Compound, Case, Theory, CQ(²⁵Mg) [MHz], Voronoi spin population of the atom [electrons], s-projected spin magnetization within the atom's PAW sphere [electrons], p contribution to the site's PAW-sphere spin magnetisation [electrons], Integrated d spin density inside the atomic PAW sphere [electrons]
MgO, "Sc_{Mg}–B_{Mg} pair, charge -1, spin 1/2, about Cs symmetry, nucleus: Mg with 6 O at 2.05 to 2.12 Å, 3.31 Å from the atom with the most spin", HSE06, -0.81, 0.006, 0.002, 0.001, 0.001